We ran r2SCAN+U on B-site ordered inverse spinel NiFe₂O₄ (space group P4₁22, #91) and found that its cell volume per atom is 10 Å3/atom.